Simulation summary

Crystal; Space group; System; Functional; Remark; Energy of formation [eV]
Zn₂AgMg; I4̄m2, no. 119; neutral Ag(Mg), 32-atom cell, chemical potentials of the pure elements; PBEsol; -; 0.17
AgSc₆Te₂; P6̄2m, no. 189; neutral Ag(Te), 27-atom cell, chemical potentials of the pure elements; LDA; doubtful: it includes the strain energy of another functional's geometry; 2.86
Sr₃Sb₂S₄Te₂; R3̄m, no. 166; neutral Teᵢ, 33-atom cell, chemical potentials of the pure elements; HSE06+D3(BJ); doubtful: it includes the strain energy of another functional's geometry; 1.43
Y3PdAuAgIn3; P3; neutral N interstitial, 27-atom cell, from the pure elements; rev-vdW-DF2; doubtful: it includes the strain energy of another functional's geometry; -0.27
Sn₄AgIr₃Sr₂; P4̄m2, no. 115; neutral Ir(Sn) (site 2 of 3), 30-atom cell, chemical potentials of the pure elements; PET-OMAD-S (machine-learned potential); -; 1.41
Sn₃Mg; I4/mmm, no. 139; neutral v(Sn) (site 2 of 2), supercell of 32 atoms, under magnesium-rich conditions; SevenNet-0 (machine-learned potential); -; 0.11
BiZnPd₆; P4/mmm, no. 123; neutral v(Bi), 32-atom cell, chemical potentials of the pure elements; r²SCAN; -; 2.66
Pd6InSb; P-6m2; neutral Sb-on-Pd antisite (site 2 of 2), 24-atom cell, from the pure elements; BLYP; doubtful: it includes the strain energy of another functional's geometry; 1.77
Zn₂AgSr₃Ba₃; P31m, no. 157; neutral Bᵢ, 27-atom cell, chemical potentials of the pure elements; PBEsol+D3(BJ); doubtful: it includes the strain energy of another functional's geometry; 1.19
In₃PSb₂; P3̄m1, no. 164; neutral P(Sb), 24-atom cell, chemical potentials of the pure elements; MS-PBEl; doubtful: it includes the strain energy of another functional's geometry; 0.30
Mo₃WS₂Te₆; Imm2, no. 44; neutral Wᵢ, 24-atom cell, chemical potentials of the pure elements; optB86b-vdW; doubtful: it includes the strain energy of another functional's geometry; 3.90
Pb2ZrTiO6; Cm; neutral Pb vacancy (5-fold site), 40-atom cell, from the pure elements; MACE-MPA-0 (machine-learned potential); -; 3.06
CuPtW; P4/nmm, no. 129; neutral Hᵢ, 54-atom cell, chemical potentials of the pure elements; r²SCAN; -; 0.31
GeBi4S7; Cm; neutral Bi vacancy (site 4 of 4), 36-atom cell, from the pure elements; rVV10; -; 2.09
Ni₂PtMo; I4/mmm, no. 139; neutral v(Mo), 32-atom cell, chemical potentials of the pure elements; r²SCAN; -; 0.99
YScPd; P31m; neutral Sc-on-Y antisite, 27-atom cell, from the pure elements; PBEsol; -; 0.16
Al₃PAsSb; C222₁, no. 20; neutral Pᵢ, 24-atom cell, chemical potentials of the pure elements; PET-MAD-S 1.6 (machine-learned potential); -; 2.61
LaYO3; P-6m2; neutral Y vacancy, 45-atom cell, from the pure elements; r²SCAN; -; 12.87
La5Ga2Sn; I4/mcm; neutral La vacancy (14-fold site), 32-atom cell, from the pure elements; BEEF-vdW; doubtful: it includes the strain energy of another functional's geometry; 1.79
Cu₄SrAs₂; P4₂/mnm, no. 136; neutral v(Cu), 28-atom cell, chemical potentials of the pure elements; PET-OMat-S (machine-learned potential); -; 0.47
InRh₃Mg₂; Cmmm, no. 65; neutral v(In), 54-atom cell, chemical potentials of the pure elements; PBEsol; -; 4.06
UPS; P4/nmm, no. 129; neutral v(U), 24-atom cell, chemical potentials of the pure elements; r²SCAN; doubtful: it includes the strain energy of another functional's geometry; 3.62
Nb₃ZrMg₄N₈; R3̄m, no. 166; neutral v(Nb), 32-atom cell, chemical potentials of the pure elements; r²SCAN; -; 4.55
Ga₄BAs₅; R3m, no. 160; neutral v(Ga) (site 1 of 4), 40-atom cell, chemical potentials of the pure elements; SG4; doubtful: it includes the strain energy of another functional's geometry; 2.49
Zn₂CdMg₃O₆; C222, no. 21; neutral v(Mg) (site 1 of 2), 48-atom cell, chemical potentials of the pure elements; r2SCAN+D3(BJ)-ATM; doubtful: it includes the strain energy of another functional's geometry; 9.02
FeMn₂As; F4̄3m, no. 216; neutral v(Mn) (next to 4 Fe and 4 Mn), 32-atom cell, chemical potentials of the pure elements; PBEsol; doubtful; 0.31
ZrSHCl; R3m, no. 160; neutral v(Zr), 28-atom cell, chemical potentials of the pure elements; HSE06+D3(BJ); doubtful: it includes the strain energy of another functional's geometry; 6.81
wurtzite-stannite MnCu₂GeS₄; -; neutral Ge(Mn), 32-atom cell, chemical potentials of the pure elements; vdW-DF; doubtful: it includes the strain energy of another functional's geometry; 2.01
ZnSrSi; P6₃/mmc, no. 194; neutral v(Sr), 24-atom cell, chemical potentials of the pure elements; AM05; doubtful: it includes the strain energy of another functional's geometry; 3.43
ZnCuPtSr; R3m, no. 160; neutral Zn(Pt), 32-atom cell, chemical potentials of the pure elements; r2SCAN+SOC; doubtful: it includes the strain energy of another functional's geometry; 1.25
Y5SnTe4; I4/m; neutral Y vacancy (next to 1 Sn and 5 Te), 30-atom cell, from the pure elements; PET-OMat-S (machine-learned potential); -; 0.86
Hf2ZrSn2Se10; P-1; neutral Zr-on-Hf antisite, 30-atom cell, from the pure elements; rVV10; -; -0.10